First-principles data

| formula | symmetry | system | theory | remark | result | experimental value |
|---|---|---|---|---|---|---|
| Sc2AlN3 | Immm | - | DFT-PBE | - | calculated minimum vertical band gap 1.654 eV | - |
| CdHg2Se3 | P3m1 | (11-20) surface, 4.3 Å film | DFT-HSE06 | - | calculated minimum vertical band gap 2.160 eV | - |
| Sc8AlGaN10 | P-1 | - | DFT (LDA) | doubtful: it includes the strain energy of another functional's geometry | ΔEf -2.06 eV atom⁻¹ | - |
| AuLa | Cmcm | Ag_{Au} center, -0.5% (001) epitaxial strain, dopant fraction 1/12 | PET-MAD-S 1.6 (machine-learned potential) | - | energy of substitution 1.22 eV | - |
| Cu₄Co(1 0 0) slab | C2/m | 14.6 Å thick film | DFT-PBE | - | electronic DOS in a window of about ±0.2 eV centered on the Fermi energy 0.743 states/eV per atom; spin polarization near the Fermi level -54.48 %; maximum local spin moment 1.562 μ_B | - |
| ordered GeTe₀.₅Se₀.₅(11-20) slab | R3m | 6.1 Å thick film | PET-OMat-S (machine-learned potential) | - | surface energy σ 0.34 J/m² | - |
| ordered In₀.₅Ga₀.₅AlO₃ | Cm | Cd_{Al} center (6-fold site), 1 of 6 replaced | PBE+U | doubtful: a missing or small moment may come from starting with too little spin, or none | M_tot per cell 0.000 μ_B; maximum local spin moment 0.000 μ_B | - |
| C54 titanium disilicide(0 0 1) slab | - | 10.6 Å thick film | vdW-DF-C09 | - | electronic DOS in a window of about ±0.2 eV centered on the Fermi energy 0.578 states/eV per atom | - |
| Al₂CuNi(1 1 0) slab | P4/mmm | 6.1 Å thick film | DFT-PBEsol | - | surface energy σ 1.51 J/m² | - |
| ZrNa₃F₈ | Cmcm | V_{Na}⁰ center (site 2 of 2), relative to the pure elements, supercell of 24 atoms | BLYP | doubtful: it includes the strain energy of another functional's geometry | E_form 5.98 eV | - |
| Pt₃TeS₃Se₂ | Cm | - | DFT-r2SCAN | doubtful | electronic DOS in a window of about ±0.4 eV centered on the Fermi energy 0.189 states/eV per atom | - |
| CuSrO₂ | Cmcm | - | PBE+D3(BJ) | - | electronic DOS in a window of about ±0.2 eV centered on the Fermi energy 0.174 states/eV per atom | - |
| Al₂Ti₄CN | P-3m1 | C_{N}⁰ center, 32 atoms per supercell | DFT-PBE | - | average outward breathing displacement of the defect's nearest neighbours 0.007 angstrom; largest host-atom relaxation distance 0.011 angstrom | - |
| ordered In₀.₅Ga₀.₅Te | P4/mmm | V_{In}⁰ center, relative to the pure elements, supercell of 32 atoms | PET-OMAD-S (machine-learned potential) | - | E_form 0.61 eV | - |
| ZnSiBi2 | R3m | (11-20) surface, 6.8 Å film | DFT-PBE | - | electronic DOS in a window of about ±0.2 eV centered on the Fermi energy 0.520 states/eV per atom | - |
| alpha-TiNI | Pmmn | sheet, 2 layers | PET-MAD-S 1.6+D3(BJ) (machine-learned potential) | - | cleavage energy Ecl 0.36 J/m² | - |
| ordered Hf₀.₅Zr₀.₅S₁.₅Te₀.₅ | Cm | 2D sheet, 1L | r2SCAN+D3(BJ) | - | average nearest-neighbor distance 2.601 angstrom; height difference Δz between the highest and lowest atoms 3.310 angstrom; a 3.728 angstrom; lattice constant b 6.464 angstrom | - |
| ordered AlAs₀.₅Sb₀.₅(11-20) slab | R3m | 6.3 Å thick film | LAK | - | ionisation energy 5.27 eV | - |
| HfTiN2 | P4/mmm | (110) surface, 8.8 Å film | DFT (LDA) | - | electronic DOS in a window of about ±0.2 eV centered on the Fermi energy 0.455 states/eV per atom | - |
| ordered Hf₀.₅Ti₀.₅VO₄ | Cmm2 | - | PBEsol+U | - | maximum local spin moment 1.098 μ_B | - |
| TiVO4 | Cmmm | (100) surface, 12.9 Å film | DFT-PBE | - | E_vac − EF 5.58 eV | - |
| ZGP | P-4m2 | S_{P} center, 1 of 16 replaced | PW91 | doubtful: it includes the strain energy of another functional's geometry | energy of substitution -0.03 eV | - |
| boron nitride | P-6m2 | 2D sheet, 3 ML | HSE06@PBE | - | ionisation energy 6.60 eV | - |
| platinum monosulfide | P4₂/mmc | S_{Pt}⁰ center, -0.75% biaxial strain in the (001) plane, 32-atom supercell | PBE0@PBE | - | calculated maximum bandgap in the neighbourhood of the Fermi energy 1.790 eV; calculated HOMO-LUMO energy gap ΔEHL 1.790 eV | undoped PtS (P42/mmc): band gap = 0.64 eV (thermal gap) |